Within DFT (PBEsol), Zr2VN3 in C2/m, no. 12 ((001)-plane biaxial strain: +2%) is found to have a longest distance from N to its first shell of neighbours of 2.329 Å and a strain normal to the (001) plane of -0.788 %.
Ga5N2As3 in C2 (-1% biaxial strain in the (100) plane) was studied in DFT (PBEsol), where its longest distance from N to its first shell of neighbours equals 2.025 Å and its strain normal to the (100) plane equals 0.862 %.
Al2B3N2P3 in Cm (+1.5% uniaxial strain along [010]) was studied in DFT-LDA, where its longest distance from N to its first shell of neighbours equals 1.917 Å and its mean transverse strain equals -0.264 %.
sinoite (disilicon dinitride oxide) was studied in DFT (PBE), where its longest distance from N to its first shell of neighbours equals 1.742 Å.
Within DFT (PBEsol), SiGeN2O in P2_1, no. 4 ((100)-plane biaxial strain: +2%) is found to have a longest distance from N to its first shell of neighbours of 1.842 Å and a strain normal to the (100) plane of -1.113 %.
Within DFT (PBE), TaNb2N3 in Cm, no. 8 ((001)-plane biaxial strain: +3%) is found to have a longest distance from N to its first shell of neighbours of 2.306 Å and a strain normal to the (001) plane of -1.653 %.
LaHfNO2 in I212121 was studied in DFT (r2SCAN), where its longest distance from N to its first shell of neighbours equals 2.069 Å.
Within DFT (PBEsol), ordered Ge1.5Si1.5N4 in C2, no. 5 ((010)-plane biaxial strain: -1%) is found to have a longest distance from N to its first shell of neighbours of 1.859 Å and a strain normal to the (010) plane of 1.128 %.
Within DFT (PBE), YIn3N4 in Cmmm (+1.5% biaxial strain in the (100) plane) is found to have a longest distance from N to its first shell of neighbours of 2.443 Å and a strain normal to the (100) plane of -0.939 %.
Within DFT (PBE), ordered Ge0.5Si2.5N4 in Pm, no. 6 ((001)-plane biaxial strain: -0.8%) is found to have a longest distance from N to its first shell of neighbours of 1.841 Å.
Within DFT (PBEsol), ordered Sc0.75In0.25N in Cmmm, no. 65 ((001)-plane biaxial strain: +2.4%) is found to have a longest distance from N to its first shell of neighbours of 2.391 Å and a strain normal to the (001) plane of -1.094 %.
Within DFT (PBE), SnGe3Si2N8 in Pm, no. 6 (-1.5% uniaxial strain parallel to [100]) (remark: doubtful: the result may have an error that comes from the set-up or the analysis) is found to have a longest distance from N to its first shell of neighbours of 2.010 Å.